Ni4Ga3Si (R3) | r2SCAN | Fermi-level DOS projected onto Ni 3d orbitals (per eV per Ni atom): 0.28 | Fermi-level DOS projected onto Ga 4s orbitals (per eV per Ga atom): 0.040 | Fermi-level DOS projected onto Ga 4p orbitals (per eV per Ga atom): 0.14 | Fermi-level DOS projected onto Si 3p orbitals (per eV per Si atom): 0.15
PuBa5N4F2 (Amm2) | r2SCAN | saturation magnetisation μ_0M_s: 0.17 T
YGa6Al5 (Cmmm) | r2SCAN | D(EF): 0.40 per eV per atom
C8H12ClCu (P-1) | r2SCAN+rVV10 | closest C–H contact distance: 1.09 Å | first-neighbor distance r(C–C): 1.25 Å | closest Cu–C contact distance: 1.93 Å | closest Cu–Cl contact distance: 2.26 Å
CuMnPdO4 (Imma) | r2SCAN+U | per-atom electron population of the occupied O(2p) states: 5.0 | centre of gravity of the occupied O 2p states with respect to the top of the valence band: -4.61 eV
Fe4TiZr (F-43m) | r2SCAN | bulk modulus: 142 GPa
MgNdSi2 (I41/amd) | r2SCAN | average partial charge on neodymium by Bader partitioning: 1.43 e | average partial charge on magnesium by Bader partitioning: 1.39 e | average partial charge on silicon by Bader partitioning: -1.41 e
AgMn2PaO6 (R3) | r2SCAN+U | electron DOS mass mde: 4.1 m0 | effective DOS Nc (T = 300 K): 2.1e+20 cm⁻³ | ΔE to next CB (same spin): 0.55 eV | energy of the opposite-spin conduction band minimum above the CBM: 1.17 eV | mh*: 0.87 m0 | density-of-states mass md* for holes: 1.7 m0
La2IrPd3Ge4 (P-4m2) | r2SCAN | hyperbolic bandwidth: 0.00 eV | ⟨ε2^inter⟩ (800–2500 nm): 34
ZnCaBaO3 (Cmcm) | r2SCAN | size of the Ca NMR quadrupolar coupling CQ: 1.72 MHz | max. NQR freq. (Ca): 0.355 MHz | EFG tensor eigenvalue Vzz for Zn: -5.32 ×10²¹ V/m² | η of the EFG at Zn: 0.13 | size of the Zn NMR quadrupolar coupling CQ: 15.7 MHz | max. NQR freq. (Zn): 4.69 MHz
AmNaKF6 (P-1) | r2SCAN shifted to the HSE06 gap | refractive index at 589 nm in a direction 5° from the b axis: 1.56 | RI at 589 nm (48° from the c axis): 1.59 | RI at 589 nm (42° from the c axis): 1.61
Ag6Y5La (Cmmm) | r2SCAN | elastic shear modulus: 27.4 GPa | elastic modulus: 72.6 GPa | lateral contraction ratio ν: 0.32 | density: 6.95 g/cm^3 | B: 68.7 GPa | universal anisotropy: 0.09